{"compound": "Ag-Zn-Al compound AgZn₂Al", "space_group": "R3̄m", "method": "r²SCAN", "volume per atom [Å3/atom]": 15.5}
{"compound": "Co-Pt-Ga compound Co₄PtGa₅", "space_group": "R3̄m", "system": "(101̄4) facet", "method": "r²SCAN", "surface formation energy [J/m2]": 1.63}
{"compound": "Ca2SiO3(CN2)", "space_group": "P-62m", "system": "(10-10) surface", "method": "r²SCAN", "IP [eV]": 4.96}
{"compound": "niobium boride NbB₄", "space_group": "P6₃/mmc", "method": "PBEsol", "bulk modulus B0 [GPa]": 259}
{"compound": "Nb₅C₄N", "space_group": "I4/m", "system": "(310) facet", "method": "r²SCAN", "surface formation energy [J/m2]": 1.53}
{"compound": "Pd-Al compound PdAl₄", "space_group": "Ccce", "method": "r2SCAN, for the best-conducting or the mean polarisation", "lowest plasmon resonance energy (max-conductivity or avg. polarization) [eV]": 15.03}
{"compound": "La₂Ge₃Te₅Se₅", "space_group": "Pmn2₁", "system": "wavelength: 633, thickness: 10", "method": "r²SCAN", "colour coordinate b*": -3, "chroma": 3, "integrated solar absorptance A_sol of an optically flat surface [%]": 49, "T_vis (daylight, 10 nm thick film) [%]": 51, "width of the spectral range with hyperbolic behavior [eV]": 1.51, "polarization contrast in reflectance at 633 nm [points]": 18}
{"compound": "4H-zinc monosulfide", "method": "r²SCAN", "shear modulus [GPa]": 36, "modulus of elasticity [GPa]": 93, "experiment": "ZnS (F-43m): Young's modulus 74.5 GPa (Cleartran); ZnS (cubic, F-43m): shear modulus 33 GPa (polycrystal, 293 K)"}
{"compound": "SrGe₂O₅", "space_group": "Pbam", "method": "HSE06", "HSE06 main Raman peak position in the region above 50 cm⁻¹ [cm^-1]": 650, "HSE06-calculated scattering efficiency S of the strongest Raman band above 50 cm⁻¹ [10⁻⁹ per cm and steradian]": 50.0, "total Raman dS/dΩ (HSE06, non-LO modes with ω > 50 cm⁻¹) [10⁻⁹ per cm and steradian]": 164.1, "area of the dominant Raman line normalised to that of the whole spectrum, from the HSE06 hybrid functional [%]": 30, "ω_max(Γ) in HSE06 without LO-TO splitting [cm^-1]": 769}
{"compound": "tantalum niobium carbide TaNbC₂", "space_group": "P4/mmm", "method": "r²SCAN", "bulk modulus B0 [GPa]": 326}
{"compound": "NiSb2O4", "space_group": "P42/mbc", "method": "r2SCAN+U", "net spin moment [μB per atom]": 0.00}
{"compound": "K-Ni-In compound KNi₂In₉", "space_group": "P6/mmm", "method": "r²SCAN", "theoretical band-gap energy [eV]": 0.00}
{"compound": "niobium molybdenum fluoride NbMoF₈", "space_group": "Cmmm", "method": "r2SCAN+U+rVV10", "mass per unit volume [g/cc]": 4.55, "formation energy with respect to competing phases [meV atom⁻¹]": 121}
{"compound": "SrCsAsSe₄", "space_group": "P2₁", "method": "r2SCAN+rVV10", "highest principal lattice thermal conductivity (LTC) at 300 K from an r2SCAN phonon BTE calculation [W/mK]": 0.64}
{"compound": "Cs2NaPd3IrTe6", "space_group": "R-3m", "system": "temperature: 300, bands: hse06, carriers: holes, doping: 19", "method": "perturbation theory (r2SCAN)", "high-frequency dielectric constant used as input to AMSET": 10.6}
{"compound": "Hf2SnN MAX phase", "space_group": "P63/mmc", "method": "r²SCAN", "bulk modulus B0 [GPa]": 161}